DFT results

Compound & Space group & System & Theory & Result \\
\hline
Na6Cu7O14 & C2/m & (10-1) surface & DFT (r2SCAN) & work function 5.66 eV \\
Cu2S & P21 & element: Cu, temperature: 600, vacancies: 0 & PET-MAD corrected by r²SCAN, by classical dynamics & log tracer diffusion coefficient of Cu (or its upper limit) at 600 K in the perfect crystal -4.97 log₁₀ of cm²/s; log10 of Cu's ionic conductivity (or its upper limit) at 600 K in the perfect crystal, in dynamics under a potential corrected by DFT 0.36 S/cm; activation energy of Cu's diffusion in the perfect crystal, in dynamics under a potential corrected by DFT 0.18 eV \\
Sr2CrRuO8 & I-4m2 & - & DFT (r2SCAN) & volume 16.0 Å³/atom \\
Ba₂N₆O₆Sr₂W₃Zr & C2 & - & r²SCAN+rVV10 & shear modulus 94 GPa; Young's modulus 238 GPa \\
Hf₂O₇Y₂ & Ama2 & - & hybrid DFT (HSE06) & electronic permittivity 3.97; lowest optical vibration at Γ 79 cm⁻¹; highest vibration at Γ, with the longitudinal shift 822 cm⁻¹ \\
Au₂BiLa₄ & I4̄2d & neutral V_Bi defect, Bi-rich conditions & r²SCAN+rVV10 & formation energy 3.07 eV \\
RbBO2 & R-3c & - & DFT (r2SCAN) & bulk modulus 32 GPa \\
ordered Mg₀.₅Cd₀.₅S & P4̄m2 & - & HSEsol & theoretical least direct gap 3.09 eV; theoretical band gap with spin-orbit coupling 3.07 eV; density 3.56 g/cm³; energy above competing phases 32 meV/atom \\
As₂Ni₄Sc & R3̄m & - & DFT (r2SCAN) & formation energy -0.52 eV/atom \\
Ca₃Nb₂S₇ & Cmc2₁ & - & r²SCAN+rVV10 & largest atomic moment 0.50 μB; magnetisation 0.00 T; lead of parallel spins over the best other order -18 meV per magnetic atom \\
LiNaRuSiSr & P4/nmm & - & DFT (r2SCAN) & density 3.07 g/cm³; energy above competing phases 50 meV/atom; cohesive energy 3.42 eV/atom; states at Fermi level 0.49 per eV per atom \\
CsZr12Ge12Sb8Te4 & Cmmm & - & r²SCAN+rVV10 & volume 23.4 Å³/atom \\
Al₈As₅Ga₂P₅ & C2 & - & hybrid DFT (HSE06) & formation energy -0.64 eV/atom \\
LiMgNiZn₃ & C2 & - & hybrid DFT (HSE06) & theoretical band gap 0.00 eV \\
Cu₃KSr₂ZnZr & P3m1 & - & r²SCAN+rVV10 & magnetic moment 0.00 μB/atom \\
CsGaInO₄Rb & I4̄ & Zn_Ga defect & the study of a defect (r²SCAN, against HSE06's band edges, with one trapped carrier's self-interaction removed) & dopant's formation energy in mid-gap 0.66 eV \\